K2TeIBr3 in Fmm2 by DFT-r2SCAN -> hole effective mass (harmonic mean over directions) 2.273 mₑ, G_VRH 5.54 GPa, VRH Young's modulus 14.28 GPa, energy of mixing ΔE_mix (reference states: K₂TeI₄ and K₂TeBr₄, both in space group I4/mmm) 4.427 meV per atom, Poisson's ratio (Hill) 0.288, longitudinal wave velocity of the polycrystalline aggregate 2.288 km/s
(100)-oriented tetragonal ordered AlP₀.₈Sb₀.₂ surface in I-4, #82, 4.4 Å slab by SCAN+rVV10 -> ionization potential (IP) 5.27 eV
SnGe4Se4Te in Cm, neutral Ge vacancy (site 3 of 4), 30-atom cell by DFT-HSE06 -> theoretical maximum gap around the Fermi energy 0.418 eV, theoretical HOMO-LUMO gap 0.000 eV
La5YIn6 in Immm by DFT-HSE06 -> theoretical E_gap 0.00 eV
BaSr2Bi2 in P-3m1 by DFT-HSE06 (remark: doubtful: it includes the strain energy of another functional's geometry) -> energy of mixing ΔE_mix (reference states: Sr₃Bi₂ and Ba₃Bi₂, both in space group P-3m1) -14.51 meV per atom
(100)-oriented CrB-type ZrSi surface, 9.3 Å slab by DFT-r2SCAN -> specific surface energy 2.43 J/m2
tetragonal Zr₂Co in I4/mcm, #140, Hf incorporated on the Zr sublattice (HfZr), 1 of 16 replaced by r²SCAN+SOC -> N(E) within ~0.4 eV of EF 1.023 states/eV per atom
Zn4Si4Bi6SbP in P1 by PBEsol+U (remark: doubtful: it includes the strain energy of another functional's geometry) -> energy of mixing ΔE_mix (reference states: Zn₂Si₂Bi₃Sb and Zn₂Si₂Bi₃P, both in space group C2) 7.597 meV per atom
Ti5CuNi2 in I4/mmm by DFT (LDA) -> formation energy -0.17 eV per atom
Sr4YSe5 in I4/m, Te substituting for Se (next to 4 Sr and 2 Y), 1 in 15 by MS-PBEl -> N(E) within ~0.4 eV of EF 0.268 states/eV per atom
trigonal CdGa₂SiO₆ in P-3m1, #164, neutral vacancy on the Cd sublattice (VCd), 40-atom supercell, referenced to the pure elements by SevenNet-0 (machine-learned potential) -> defect formation energy 3.78 eV
tetragonal NbAuAl in I4mm, #107 by PBEsol+DMFT -> largest persistent d-electron local moment in the paramagnet 0.146 μB, largest equal-time local magnetic moment of any d shell 1.745 μB, quasiparticle mass enhancement 1.100